Relaxed structures from a DFT study of an As dangling bond (backed by three Ga) near the interface of HfO2 on GaAs(110)

They can include metastable forms and reference structures, such as a clean host or a free molecule. Learned potentials proposed many of the starting structures, and made any amorphous part.

A reaction's end (As48Ga48H6Hf39NO78, net moment 1 μB), relaxed in r2SCAN:
220
Lattice="11.3358 0 0 0 12.0234 0 -0.0142 0.5917 27.5038" pbc="T T T"
As 7.079 0.095 0.018
Ga 8.21 2.272 0.086
As 1.29 0.126 0.324
As 6.911 4.378 0.276
Ga 2.867 2.057 0.446
As 1.377 4.049 0.459
Ga 8.735 10.359 0.513
Ga 8.53 6.152 0.633
Ga 2.688 10.161 0.572
As 7.353 8.303 0.7
Ga 2.675 6.038 0.801
As 1.339 8.085 0.752
Ga 5.873 0.181 2.211
As 9.838 2.182 2.195
Ga 0.05 0.238 2.408
As 4.338 2.126 2.427
Ga 5.703 4.178 2.408
As 4.337 10.244 2.384
Ga 0.004 4.085 2.453
As 4.355 6.21 2.522
Ga 5.728 8.24 2.539
As 9.982 6.141 2.57
As 9.998 10.254 2.586
Ga 11.29 8.197 2.704
Ga 8.55 2.162 4.3
As 1.46 0.223 4.439
As 7.111 0.179 4.362
Ga 2.951 2.166 4.442
As 1.49 4.159 4.415
As 7.11 4.158 4.428
Ga 2.897 10.243 4.404
Ga 2.886 6.187 4.489
Ga 8.507 6.16 4.506
As 7.136 8.206 4.525
Ga 8.53 10.227 4.521
As 1.495 8.215 4.572
As 9.953 2.194 6.343
Ga 5.719 0.179 6.378
Ga 0.059 4.181 6.397
Ga 5.714 4.174 6.446
As 4.277 10.22 6.438
Ga 0.053 0.197 6.46
As 4.3 2.18 6.478
As 4.302 6.196 6.493
As 9.965 6.191 6.473
Ga 0.048 8.198 6.541
Ga 5.701 8.211 6.492
As 9.975 10.214 6.503
Ga 8.544 2.186 8.357
As 1.48 4.201 8.386
As 7.137 12.198 8.374
As 1.433 0.197 8.5
Ga 2.875 2.174 8.474
As 7.115 4.194 8.453
Ga 2.895 6.197 8.503
Ga 8.538 6.195 8.463
As 1.465 8.201 8.53
As 7.121 8.218 8.484
Ga 2.866 10.219 8.455
Ga 8.572 10.197 8.512
As 9.993 2.216 10.338
Ga 0.086 4.205 10.37
Ga 5.657 4.182 10.445
Ga 5.703 12.197 10.359
As 4.263 2.168 10.483
As 4.284 6.224 10.522
As 9.948 6.186 10.457
Ga 5.677 8.242 10.466
As 4.223 10.231 10.478
As 10.01 10.183 10.519
Ga 0.071 8.149 10.552
Ga 0.052 12.216 10.559
As 7.288 12.202 12.227
Ga 8.521 2.285 12.265
As 1.545 4.184 12.321
As 7.047 4.206 12.436
Ga 8.405 6.222 12.368
As 7.046 8.248 12.463
Ga 8.592 10.136 12.523
Ga 2.753 10.209 12.503
Ga 2.93 2.139 12.588
As 1.461 8.126 12.582
Ga 2.994 6.152 12.652
As 1.384 12.242 12.651
Ga 5.676 12.093 13.96
Ga 0.013 4.517 14.143
As 10.045 2.357 14.197
As 9.684 6.247 14.407
Ga 11.18 8.203 14.441
As 4.164 10.226 14.415
Ga 5.7 4.165 14.526
Ga 5.662 8.249 14.517
As 4.355 2.078 14.56
Ga 11.126 12.235 14.644
As 4.316 6.195 14.728
As 9.799 10.204 14.677
H 8.998 2.427 15.286
O 1.204 5.126 15.374
O 6.467 11.673 15.614
H 6.611 8.475 15.731
O 7.015 4.131 15.934
O 0.395 8.049 16.323
O 0.073 0.713 16.504
Hf 8.323 5.637 16.735
Hf 4.365 11.917 16.661
Hf 1.557 6.275 16.838
O 8.659 7.889 17.192
O 9.058 3.838 17.284
O 6.508 6.293 17.425
Hf 10.231 9.062 17.38
Hf 7.25 11.646 17.403
O 3.065 1.195 17.462
O 5.83 1.212 17.474
O 2.706 10.751 17.493
O 8.501 1.343 17.621
Hf 6.904 2.883 17.607
O 3.207 7.49 17.633
Hf 10.371 2.351 17.658
O 2.875 4.927 17.689
O 5.074 3.804 17.848
O 5.354 10.536 17.819
O 8.982 10.668 17.793
O 0.206 5.523 18.007
Hf 4.621 5.95 18.043
Hf 1.273 12.198 18.067
O 1.065 2.471 18.184
Hf 3.186 3.03 18.382
Hf 3.658 9.29 18.522
O 8.73 5.961 18.714
O 0.009 10.444 18.745
Hf 7.396 7.564 18.927
O 10.784 0.936 19.121
O 10.622 7.947 19.077
O 5.256 7.787 19.22
O 7.283 11.797 19.482
O 7.142 3.221 19.637
O 10.4 3.438 19.64
Hf 10.553 5.935 19.627
Hf 9.353 11.649 19.636
O 7.682 9.274 19.845
O 2.12 9.071 19.89
O 1.909 0.702 19.975
O 4.309 2.179 20.023
O 2.216 3.777 20.035
O 4.863 5.259 19.995
O 4.176 10.356 20.239
Hf 0.706 2.427 20.445
Hf 0.125 9.156 20.462
Hf 6.26 10.475 20.619
O 7.217 6.705 20.743
Hf 8.763 3.347 20.913
O 8.936 1.234 20.977
Hf 5.502 3.481 20.951
O 0.671 6.401 21.022
Hf 3.458 0.606 21.241
O 9.434 5.236 21.184
O 10.096 10.613 21.175
Hf 5.263 6.845 21.3
O 3.284 7.082 21.46
O 5.403 12.148 21.526
Hf 2.262 5.185 21.554
O 10.082 8.068 21.724
Hf 3.13 9.179 21.787
O 5.32 8.849 21.896
O 0.157 1.296 22.093
O 0.87 3.715 22.11
O 7.216 4.283 22.093
O 4.086 4.28 22.241
O 1.154 8.92 22.275
O 7.468 10.85 22.297
Hf 8.194 6.171 22.524
O 2.865 1.897 22.571
O 2.986 11.102 22.55
O 5.895 2.323 22.697
Hf 9.673 0.882 22.878
O 9.309 2.98 22.854
Hf 9.114 9.58 22.892
O 7.758 8.073 23.032
Hf 0.196 7.258 23.078
O 5.862 6.46 23.177
Hf 6.205 12.303 23.334
O 1.766 5.886 23.382
O 10.001 6.021 23.599
Hf 0.925 2.44 23.757
O 10.115 11.167 23.828
Hf 6.021 8.763 23.942
O 3.492 8.86 23.938
O 7.882 1.111 24.033
Hf 4.202 3.053 23.959
Hf 7.58 3.161 24.008
O 10.287 8.558 24.228
O 5.356 10.679 24.153
O 4.553 0.993 24.483
O 7.815 5.301 24.462
Hf 3.39 11.392 24.545
O 10.692 1.481 24.636
O 1.697 12.495 24.666
O 3.988 5.06 24.778
N 7.779 9.747 24.803
O 2.409 3.231 24.851
O 0.172 4.244 24.936
O 5.906 3.552 25.006
Hf 5.801 5.722 25.137
O 0.93 7.281 25.203
Hf 2.03 5.275 25.293
H 7.67 10.615 25.32
Hf 9.792 5.101 25.368
O 0.996 9.896 25.364
Hf 11.317 11.702 25.408
O 5.721 7.657 25.533
H 8.139 9.087 25.484
Hf 2.61 8.55 25.66
O 8.805 3.363 25.789
Hf 10.8 8.592 26.115
O 3.445 10.334 26.33
O 3.163 6.78 26.445
O 9.752 6.796 26.576
O 10.076 10.443 26.675
H 3.914 2.635 26.806
H 6.405 8.823 27.032

A reaction's end (As48Ga48H6Hf39NO78, net moment 1 μB), relaxed in r2SCAN:
220
Lattice="11.3358 0 0 0 12.0234 0 -0.0142 0.5917 27.5038" pbc="T T T"
Ga 8.245 2.341 0.128
As 7.116 0.186 0.182
As 1.268 0.128 0.3
As 6.908 4.408 0.299
Ga 2.851 2.071 0.439
As 1.357 4.066 0.433
Ga 2.678 10.169 0.535
Ga 8.521 6.192 0.626
As 7.345 8.313 0.608
Ga 8.725 10.365 0.578
As 1.309 8.105 0.704
Ga 2.654 6.061 0.781
As 9.847 2.204 2.206
Ga 5.829 0.216 2.296
Ga 0.043 0.251 2.402
As 4.3 2.151 2.435
Ga 5.675 4.199 2.424
Ga 5.725 8.251 2.447
As 4.321 10.252 2.356
Ga 0.011 4.103 2.458
As 4.332 6.23 2.502
As 9.976 6.153 2.568
As 10.013 10.242 2.621
Ga 11.304 8.191 2.702
Ga 8.537 2.178 4.313
As 1.448 0.223 4.434
As 7.104 0.187 4.399
As 1.48 4.179 4.423
As 7.095 4.164 4.428
Ga 2.888 10.25 4.397
Ga 2.925 2.181 4.459
Ga 2.884 6.202 4.495
Ga 8.49 6.17 4.503
As 7.118 8.209 4.479
Ga 8.509 10.227 4.536
As 1.494 8.218 4.571
As 9.943 2.196 6.348
Ga 5.702 0.186 6.405
Ga 0.039 4.191 6.405
As 4.266 10.222 6.431
Ga 0.034 0.202 6.46
As 4.285 2.181 6.485
Ga 5.7 4.18 6.454
As 4.298 6.194 6.494
As 9.946 6.195 6.47
Ga 0.03 8.203 6.538
Ga 5.684 8.218 6.469
As 9.961 10.211 6.51
Ga 8.527 2.193 8.365
As 1.468 4.2 8.389
Ga 2.846 10.222 8.45
As 7.127 12.196 8.39
As 1.421 0.191 8.495
Ga 2.854 2.177 8.481
As 7.102 4.188 8.457
Ga 2.879 6.201 8.504
Ga 8.517 6.199 8.466
As 1.458 8.193 8.52
As 7.104 8.215 8.47
Ga 8.553 10.198 8.518
As 9.985 2.21 10.341
Ga 0.07 4.208 10.372
Ga 5.638 4.184 10.447
Ga 5.682 12.2 10.361
As 4.246 2.163 10.491
As 4.27 6.215 10.529
As 9.937 6.181 10.456
Ga 0.06 8.149 10.539
Ga 5.653 8.243 10.457
As 4.207 10.226 10.473
As 10.004 10.168 10.521
Ga 0.03 12.215 10.549
As 7.279 12.192 12.226
Ga 8.502 2.282 12.259
As 1.528 4.175 12.332
As 7.036 4.196 12.44
Ga 8.388 6.218 12.362
As 7.03 8.235 12.457
Ga 8.572 10.129 12.507
Ga 2.74 10.212 12.5
Ga 2.912 2.135 12.591
As 1.459 8.117 12.576
As 1.37 12.235 12.644
Ga 2.976 6.147 12.661
Ga 5.665 12.105 13.944
Ga 11.326 4.499 14.147
As 10.023 2.338 14.207
As 9.671 6.239 14.409
Ga 11.174 8.196 14.421
As 4.155 10.226 14.414
Ga 5.696 4.157 14.526
Ga 5.652 8.247 14.513
As 4.337 2.067 14.575
Ga 11.124 12.225 14.634
As 9.79 10.194 14.683
As 4.308 6.181 14.755
H 8.972 2.4 15.294
O 1.175 5.066 15.408
O 6.479 11.671 15.6
H 6.605 8.48 15.726
O 7.027 4.119 15.946
O 0.395 8.021 16.314
O 0.077 0.719 16.515
Hf 4.365 11.924 16.63
Hf 8.325 5.616 16.732
Hf 1.554 6.257 16.825
O 8.655 7.896 17.206
O 9.06 3.822 17.309
Hf 10.232 9.069 17.331
O 6.52 6.293 17.414
Hf 7.234 11.615 17.384
O 3.074 1.188 17.47
O 5.848 1.195 17.464
O 2.728 10.748 17.479
Hf 10.386 2.335 17.644
Hf 6.914 2.869 17.616
O 3.218 7.493 17.611
O 8.522 1.316 17.678
O 2.87 4.92 17.716
O 5.077 3.777 17.82
O 5.371 10.514 17.799
O 8.984 10.67 17.822
O 0.206 5.528 18.023
Hf 4.624 5.937 17.997
Hf 1.289 12.19 18.065
O 1.072 2.472 18.199
Hf 3.202 3.018 18.385
Hf 3.686 9.288 18.48
O 8.705 5.956 18.738
O 0.081 10.419 18.667
Hf 7.397 7.571 18.916
O 10.626 7.94 19.048
O 10.799 0.94 19.133
O 5.252 7.742 19.209
O 7.238 11.823 19.487
Hf 10.539 5.932 19.63
Hf 9.305 11.713 19.612
O 7.14 3.22 19.655
O 10.413 3.472 19.677
O 7.654 9.29 19.838
O 2.147 9.047 19.859
O 1.917 0.686 19.988
O 4.329 2.127 20.035
O 4.912 5.2 19.961
O 2.245 3.746 20.054
O 4.159 10.407 20.223
Hf 0.712 2.411 20.443
Hf 0.159 9.158 20.364
Hf 6.246 10.497 20.617
O 7.229 6.818 20.809
Hf 8.764 3.409 20.922
O 8.929 1.272 20.977
Hf 5.515 3.421 20.979
O 0.649 6.372 21.043
O 10.125 10.606 21.078
Hf 3.485 0.548 21.248
O 9.395 5.297 21.217
Hf 5.237 6.767 21.244
O 3.266 7.041 21.396
Hf 2.261 5.163 21.553
O 10.035 8.047 21.678
Hf 3.112 9.152 21.75
O 5.414 12.102 21.654
O 5.276 8.799 21.809
O 0.163 1.294 22.107
O 0.901 3.688 22.121
O 7.199 4.35 22.11
O 4.106 4.277 22.248
O 1.119 8.908 22.224
O 7.524 10.834 22.273
O 2.945 1.826 22.629
Hf 8.171 6.269 22.563
O 2.928 11.048 22.563
O 5.939 2.309 22.733
Hf 9.185 9.583 22.724
Hf 9.659 0.929 22.872
O 9.319 3.026 22.851
Hf 0.194 7.248 23.055
O 5.832 6.524 23.186
O 7.732 8.257 23.274
O 1.766 5.892 23.376
Hf 6.285 12.17 23.46
O 9.984 6.06 23.607
Hf 0.923 2.443 23.774
O 10.032 11.164 23.798
O 3.497 8.601 23.867
Hf 5.791 8.634 23.856
O 7.917 1.173 24.038
Hf 4.24 3.045 23.979
Hf 7.569 3.191 23.988
O 5.187 10.55 24.018
O 10.223 8.614 24.195
O 7.798 5.351 24.474
Hf 3.365 11.49 24.531
O 4.649 0.969 24.572
O 10.673 1.482 24.637
O 1.664 12.541 24.673
O 2.428 3.243 24.837
O 4.013 5.066 24.791
O 0.177 4.242 24.909
O 5.925 3.57 25.037
Hf 5.821 5.728 25.208
O 0.881 7.299 25.163
N 7.446 10.807 25.174
H 8.459 10.888 25.214
Hf 2.043 5.274 25.282
O 0.96 9.912 25.306
Hf 9.801 5.105 25.37
Hf 11.297 11.707 25.404
O 5.799 7.689 25.569
Hf 2.565 8.554 25.605
H 7.221 9.932 25.654
O 8.804 3.397 25.799
H 7.117 11.499 25.878
Hf 10.748 8.593 26.083
O 3.416 10.348 26.241
O 3.142 6.81 26.412
O 9.76 6.795 26.57
O 10.025 10.463 26.629
H 3.9 2.635 26.798

A reaction's end (As48Ga48H6Hf39NO78, net moment 1 μB), relaxed in r2SCAN:
220
Lattice="11.3358 0 0 0 12.0234 0 -0.0142 0.5917 27.5038" pbc="T T T"
Ga 8.281 2.441 0.118
As 1.216 0.131 0.295
As 6.863 4.415 0.295
As 7.27 0.197 0.402
Ga 2.798 2.065 0.429
As 1.321 4.066 0.418
As 7.23 8.249 0.534
Ga 2.621 10.171 0.498
Ga 8.715 10.166 0.511
Ga 8.501 6.179 0.598
As 1.267 8.102 0.697
Ga 2.62 6.066 0.76
As 9.813 2.201 2.21
As 4.257 10.222 2.342
Ga 0.008 0.239 2.392
Ga 5.697 0.199 2.397
As 4.243 2.169 2.435
Ga 11.315 4.117 2.436
Ga 5.651 4.202 2.427
Ga 5.683 8.235 2.443
As 4.289 6.22 2.496
As 9.939 6.162 2.554
As 9.956 10.242 2.589
Ga 11.274 8.199 2.689
Ga 8.501 2.186 4.319
As 1.405 0.218 4.43
As 7.075 0.185 4.412
As 1.433 4.177 4.415
As 7.06 4.165 4.432
Ga 2.842 10.243 4.401
Ga 2.877 2.182 4.465
Ga 2.844 6.198 4.487
Ga 8.462 6.166 4.495
As 7.084 8.201 4.468
Ga 8.474 10.215 4.523
As 1.452 8.214 4.567
As 9.912 2.193 6.345
Ga 5.664 0.187 6.417
Ga 0.006 4.191 6.405
As 4.233 10.22 6.424
Ga 0.003 0.199 6.462
As 4.248 2.182 6.483
Ga 5.665 4.181 6.459
As 4.261 6.192 6.483
As 9.914 6.194 6.465
Ga -0.002 8.202 6.538
Ga 5.65 8.215 6.463
As 9.928 10.21 6.497
Ga 8.499 2.193 8.366
As 1.44 4.2 8.384
As 7.099 12.197 8.389
As 1.393 0.19 8.493
Ga 2.826 2.177 8.485
As 7.074 4.188 8.456
Ga 2.851 6.201 8.498
Ga 8.489 6.198 8.464
As 1.43 8.194 8.514
As 7.077 8.215 8.459
Ga 2.819 10.222 8.45
Ga 8.525 10.198 8.512
As 9.96 2.212 10.336
Ga 0.046 4.209 10.372
As 9.914 6.184 10.45
Ga 5.659 12.201 10.366
As 4.224 2.165 10.49
Ga 5.617 4.185 10.452
As 4.25 6.216 10.512
Ga 0.036 8.153 10.536
Ga 5.631 8.245 10.453
As 4.185 10.228 10.469
As 9.98 10.171 10.512
Ga 0.007 12.218 10.553
As 7.264 12.196 12.221
Ga 8.483 2.288 12.259
As 1.508 4.179 12.327
As 7.014 4.202 12.444
Ga 8.371 6.22 12.363
As 7.013 8.238 12.448
Ga 8.556 10.132 12.508
Ga 2.721 10.218 12.501
Ga 2.897 2.143 12.595
Ga 2.958 6.151 12.642
As 1.443 8.122 12.562
As 1.353 12.242 12.643
Ga 5.657 12.116 13.946
As 10.006 2.342 14.201
Ga 11.312 4.5 14.152
As 9.66 6.245 14.405
Ga 11.172 8.193 14.417
As 4.147 10.235 14.406
Ga 5.676 4.172 14.539
Ga 5.628 8.247 14.504
As 4.325 2.077 14.577
Ga 11.115 12.234 14.644
As 4.271 6.194 14.734
As 9.786 10.197 14.674
H 8.952 2.414 15.284
O 1.165 5.055 15.411
O 6.48 11.67 15.593
H 6.596 8.462 15.708
O 7.013 4.137 15.952
O 0.415 8.012 16.292
O 0.096 0.724 16.507
Hf 4.381 11.913 16.637
Hf 8.324 5.629 16.738
Hf 1.587 6.248 16.818
O 8.668 7.915 17.205
O 9.065 3.828 17.301
Hf 10.264 9.075 17.322
O 6.524 6.308 17.443
Hf 7.255 11.624 17.377
O 3.097 1.186 17.47
O 5.866 1.204 17.453
O 2.764 10.746 17.491
Hf 6.933 2.875 17.622
O 3.249 7.487 17.644
O 8.539 1.322 17.678
Hf 10.404 2.345 17.66
O 2.906 4.913 17.702
O 5.4 10.515 17.796
O 9.005 10.674 17.821
O 5.104 3.792 17.87
O 0.249 5.52 18.029
Hf 4.645 5.938 18.066
Hf 1.308 12.189 18.065
O 1.091 2.465 18.197
Hf 3.225 3.01 18.389
Hf 3.722 9.289 18.509
O 0.134 10.406 18.626
O 8.742 5.975 18.723
Hf 7.432 7.596 18.928
O 10.682 7.942 19.019
O 10.815 0.92 19.126
O 5.291 7.791 19.242
O 7.243 11.825 19.473
Hf 10.573 5.947 19.623
Hf 9.31 11.71 19.616
O 7.158 3.222 19.656
O 10.432 3.444 19.662
O 2.203 9.053 19.882
O 7.713 9.299 19.882
O 1.943 0.694 19.988
O 4.354 2.126 20.049
O 2.268 3.742 20.044
O 4.904 5.236 20.022
O 4.196 10.434 20.247
Hf 0.215 9.162 20.343
Hf 0.736 2.4 20.448
Hf 6.277 10.509 20.644
O 7.263 6.784 20.783
Hf 8.784 3.394 20.911
O 8.937 1.267 20.972
Hf 5.529 3.433 20.996
O 0.699 6.353 21.026
O 10.183 10.605 21.048
Hf 3.528 0.526 21.246
O 9.435 5.275 21.197
Hf 5.29 6.842 21.291
O 3.311 7.053 21.427
Hf 2.323 5.159 21.541
O 10.104 8.036 21.619
O 5.448 12.093 21.707
Hf 3.153 9.17 21.812
O 5.344 8.842 21.878
O 0.154 1.302 22.114
O 0.965 3.668 22.121
O 7.22 4.334 22.096
O 1.146 8.903 22.218
O 4.109 4.236 22.274
O 7.592 10.862 22.257
Hf 8.204 6.235 22.545
O 2.861 11.072 22.546
O 2.999 1.761 22.688
Hf 9.232 9.571 22.669
O 5.955 2.319 22.753
Hf 9.643 0.921 22.877
O 9.318 3.02 22.854
Hf 0.232 7.234 23.015
O 5.919 6.526 23.194
O 7.821 8.206 23.17
O 1.792 5.878 23.362
Hf 6.314 12.104 23.541
O 10.016 6.052 23.585
Hf 0.921 2.436 23.785
O 10.045 11.151 23.775
O 3.448 8.595 23.869
O 5.043 10.562 23.942
Hf 4.258 3.024 24
Hf 7.556 3.173 23.968
Hf 6.002 8.767 23.954
O 7.928 1.166 24.089
O 10.256 8.6 24.143
O 7.837 5.316 24.464
Hf 3.34 11.552 24.507
O 10.648 1.482 24.637
O 4.694 0.975 24.651
O 1.611 12.549 24.697
O 2.438 3.236 24.85
O 4.025 5.07 24.786
O 0.192 4.225 24.89
N 7.217 10.432 24.912
O 5.941 3.575 25.06
Hf 5.833 5.748 25.15
O 0.885 7.281 25.152
H 8.203 10.438 25.161
Hf 9.819 5.095 25.341
Hf 2.059 5.277 25.26
O 0.936 9.907 25.321
Hf 11.244 11.695 25.382
O 5.793 7.685 25.578
Hf 2.568 8.572 25.587
O 8.833 3.392 25.83
H 6.738 10.506 25.809
Hf 10.746 8.556 26.029
O 3.388 10.392 26.227
O 3.126 6.817 26.415
O 9.74 6.776 26.554
O 9.967 10.411 26.593
H 6.3 0.597 26.753
H 3.881 2.606 26.823

A reaction's end (As48Ga48H6Hf39NO78, net moment 1 μB), relaxed in r2SCAN:
220
Lattice="11.3358 0 0 0 12.0234 0 -0.0142 0.5917 27.5038" pbc="T T T"
As 7.091 0.078 0.043
Ga 8.221 2.264 0.103
As 1.264 0.111 0.302
As 6.911 4.362 0.281
Ga 2.849 2.055 0.432
As 1.346 4.046 0.435
Ga 2.678 10.16 0.565
Ga 8.738 10.337 0.571
Ga 8.538 6.128 0.654
As 1.314 8.088 0.719
Ga 2.646 6.038 0.792
As 7.393 8.258 0.8
Ga 5.857 0.169 2.225
As 9.83 2.165 2.197
Ga 0.045 0.231 2.408
As 4.316 2.108 2.416
Ga 5.686 4.161 2.415
As 4.318 10.231 2.378
Ga 0.006 4.061 2.464
As 4.322 6.179 2.516
Ga 5.678 8.211 2.529
As 9.99 6.115 2.589
As 10.014 10.229 2.62
Ga 11.297 8.171 2.709
Ga 8.533 2.148 4.311
As 1.451 0.203 4.438
As 7.097 0.16 4.367
As 1.482 4.133 4.424
As 7.094 4.136 4.428
Ga 2.883 10.228 4.413
Ga 2.944 2.146 4.451
Ga 8.489 6.142 4.515
Ga 2.872 6.165 4.505
As 7.118 8.183 4.518
Ga 8.508 10.208 4.536
As 1.493 8.191 4.573
As 9.939 2.171 6.347
Ga 5.704 0.163 6.388
Ga 0.04 4.162 6.407
As 4.266 10.2 6.441
Ga 0.034 0.182 6.462
As 4.29 2.158 6.484
Ga 5.7 4.159 6.455
As 4.294 6.169 6.498
As 9.95 6.169 6.476
Ga 0.03 8.182 6.54
Ga 5.681 8.195 6.498
As 9.961 10.191 6.509
Ga 8.525 2.175 8.364
As 1.468 4.18 8.392
As 7.126 12.177 8.379
Ga 2.856 2.159 8.479
As 7.103 4.172 8.458
Ga 2.876 6.183 8.507
Ga 8.52 6.18 8.471
As 1.458 8.177 8.521
As 7.107 8.196 8.487
Ga 2.844 10.207 8.456
Ga 8.554 10.182 8.518
As 1.42 12.199 8.497
As 9.982 2.199 10.342
Ga 0.069 4.194 10.375
Ga 5.638 4.173 10.447
Ga 5.682 12.188 10.353
As 4.247 2.152 10.49
As 4.27 6.203 10.529
As 9.939 6.17 10.461
Ga 0.06 8.14 10.539
Ga 5.653 8.232 10.467
As 4.208 10.215 10.477
As 10.004 10.158 10.521
Ga 0.029 12.205 10.55
As 7.278 12.186 12.22
Ga 8.498 2.278 12.258
As 1.526 4.17 12.336
As 7.033 4.193 12.442
Ga 8.388 6.213 12.365
As 7.03 8.231 12.465
Ga 8.572 10.124 12.505
Ga 2.742 10.209 12.502
Ga 2.912 2.132 12.589
As 1.46 8.114 12.573
As 1.37 12.231 12.644
Ga 2.974 6.144 12.656
Ga 5.667 12.109 13.942
As 10.019 2.338 14.206
Ga 11.324 4.498 14.151
As 9.672 6.242 14.411
Ga 11.177 8.197 14.416
As 4.156 10.231 14.418
Ga 5.687 4.168 14.524
Ga 5.648 8.25 14.517
As 4.338 2.071 14.573
Ga 11.122 12.227 14.628
As 9.792 10.193 14.679
As 4.296 6.191 14.753
H 8.967 2.395 15.293
O 1.168 5.065 15.417
O 6.483 11.689 15.599
H 6.6 8.477 15.732
O 7.015 4.139 15.948
O 0.403 8.026 16.309
O 0.074 0.724 16.509
Hf 4.366 11.936 16.628
Hf 8.322 5.632 16.733
Hf 1.562 6.265 16.821
O 8.658 7.904 17.21
O 9.056 3.834 17.301
Hf 10.238 9.071 17.328
O 6.523 6.311 17.436
Hf 7.234 11.63 17.386
O 3.075 1.204 17.466
O 5.848 1.21 17.471
O 2.731 10.764 17.487
Hf 10.381 2.349 17.643
Hf 6.916 2.883 17.611
O 3.229 7.503 17.633
O 8.523 1.326 17.682
O 2.886 4.935 17.702
O 5.373 10.528 17.787
O 8.977 10.664 17.806
O 5.088 3.802 17.857
O 0.228 5.53 18.033
Hf 4.631 5.962 18.022
Hf 1.289 12.204 18.052
O 1.072 2.481 18.192
Hf 3.195 3.039 18.374
Hf 3.702 9.303 18.49
O 8.725 5.969 18.734
O 0.058 10.44 18.679
Hf 7.415 7.581 18.936
O 10.651 7.948 19.039
O 10.803 0.95 19.128
O 5.278 7.795 19.233
O 7.264 11.785 19.488
O 7.15 3.236 19.649
Hf 10.552 5.943 19.63
Hf 9.333 11.695 19.596
O 10.405 3.459 19.662
O 2.157 9.074 19.868
O 7.715 9.272 19.913
O 1.913 0.692 19.979
O 4.319 2.176 20.025
O 2.232 3.77 20.042
O 4.893 5.263 19.984
O 4.198 10.367 20.232
Hf 0.709 2.423 20.439
Hf 0.18 9.163 20.369
Hf 6.272 10.474 20.647
O 7.23 6.767 20.793
Hf 8.768 3.385 20.922
Hf 5.51 3.485 20.939
O 8.914 1.25 20.977
O 0.675 6.402 21.028
O 10.137 10.621 21.097
Hf 3.468 0.608 21.229
O 9.422 5.271 21.215
Hf 5.256 6.827 21.296
O 3.282 7.083 21.449
Hf 2.261 5.179 21.547
O 5.42 12.151 21.538
O 10.088 8.052 21.654
Hf 3.136 9.181 21.77
O 5.316 8.843 21.892
O 0.135 1.297 22.094
O 0.871 3.713 22.107
O 7.208 4.325 22.111
O 4.102 4.314 22.235
O 1.145 8.932 22.24
O 7.485 10.829 22.364
O 2.987 11.097 22.549
O 2.874 1.898 22.563
Hf 8.182 6.225 22.554
O 5.891 2.341 22.697
Hf 9.196 9.566 22.702
Hf 9.64 0.9 22.874
O 9.3 2.992 22.86
Hf 0.207 7.261 23.051
O 5.874 6.529 23.204
O 7.785 8.186 23.167
Hf 6.188 12.328 23.348
O 1.761 5.891 23.373
O 9.996 6.064 23.612
Hf 0.908 2.442 23.753
O 9.969 11.147 23.836
Hf 5.946 8.744 23.94
O 3.522 8.801 23.922
O 7.863 1.133 24.045
Hf 4.203 3.08 23.951
Hf 7.575 3.188 24.017
O 5.318 10.684 24.12
O 10.241 8.615 24.184
O 4.548 1.014 24.495
O 7.809 5.331 24.477
Hf 3.365 11.431 24.54
O 10.669 1.463 24.625
O 1.666 12.512 24.649
O 2.404 3.247 24.827
O 3.992 5.079 24.777
O 0.161 4.241 24.909
O 5.9 3.57 25.009
H 8.223 10.461 25.063
Hf 5.802 5.74 25.178
O 0.911 7.304 25.162
Hf 2.026 5.277 25.286
N 7.452 9.836 25.307
O 0.988 9.914 25.318
Hf 9.792 5.107 25.373
Hf 11.293 11.696 25.404
O 5.736 7.679 25.575
Hf 2.601 8.56 25.647
O 8.801 3.374 25.784
H 7.843 9.106 25.897
H 6.864 10.389 25.934
Hf 10.787 8.581 26.079
O 3.439 10.346 26.3
O 3.139 6.789 26.425
O 9.75 6.809 26.567
O 10.037 10.424 26.639
H 3.888 2.628 26.782
